Simulation summary

Task: estimate the r²SCAN+rVV10 result for the band of the antisymmetric deformation of GeH3 bonded to Si (mixed with the antisymmetric deformation of GeH3 bonded to Ge; 2 modes per cell) at the reacting site after the step Ge2H6(g) → GeH3* + GeH3* (at the two atoms of one dimer (bare Si and bare Ge)) on Si(001)-(2×1) slab with the remaining surface sites passivated by hydrogen (2.4 nm² surface cell) (remark: not checked against measurements; the product may have lower forms).
Answer: infrared intensity (per cell, field normal to the surface) 2.0 km/mol

Task: estimate the r²SCAN+rVV10 result for the band of the symmetric N-H stretch of weakly hydrogen-bonded NH2 bonded to Si (5 modes per cell) at the reacting site after the step N-H* + MoF6 → N-MoF5* + HF on β-Si3N4(0001) with 6.0 NH2 and 6.0 NH per nm² (1.5 nm² cell) (remark: not checked against measurements; other bonds also changed, which the equation doesn't show; the product may have lower forms).
Answer: infrared intensity (per cell, field normal to the surface) 35 km/mol

Q: What does DFT (PBEsol) give for the band of the twist of CH2 bonded to C and Mo (mixed with the rock of CH3 bonded to C; one mode per cell) at the reacting site after the step O-MoCl4* + BEt3 → O-MoEtCl3* + BEt2Cl (earlier: MoCl5 binds at O-H and loses Cl as HCl) on OH-terminated α-cristobalite SiO2(101) with 4.9 single Si-OH groups per nm² (1.6 nm² surface cell) (remark: not checked against measurements; the product may have lower forms)?
A: The infrared intensity (per cell, field normal to the surface) is 0.4 km/mol.